- orthorhombic MgNi2AsP (Fmm2, No. 42): r²SCAN calculated band-gap energy 0.00 eV
- trigonal Sn3S5Te (P3m1, No. 156): rVV10 calculated band-gap energy 0.00 eV